γ-Si3N4 (Fd-3m) / rSCAN (remark: doubtful: it includes the strain energy of another functional's geometry) / total energy with respect to the P31c structure 162.2 meV/atom